compound, space group, case, theory, calculated electronic band gap [eV], lab value
Ru₂CoPdSi₈, #166, -, DFT (r2SCAN), 0.00, -
ordered In₀.₂₅Ga₀.₇₅, #194, -, DFT (PBE), 0.00, -
CoPtPdZn, #25, "+2% biaxial strain parallel to (100), zero out-of-plane strain", DFT (PBEsol), 0.00, -
ordered Hf₀.₅Zr₀.₅O₂, #11, (010) in-plane biaxial strain of -1.2%, PBE+rVV10L, 4.19, -
GaAs (gallium(III) arsenide), #186, lattice fixed to that of GaP, WC, 1.06, unstrained GaAs (phase not stated): band gap = 1.43 eV (E0 gap)
BaTiO₃ (barium titanium oxide), #38, uniaxial [010] strain of +3%, PBE0, 4.51, "unstrained BaTiO3 (tetragonal, P4mm): band gap = 3.2 eV"
HfTa2Nb2C5, Imm2, "+3% biaxial strain in the (001) plane, other dimensions held", DFT (LDA), 0.00, -
InBN2, Cm, -, HSE06@PBE, 1.86, -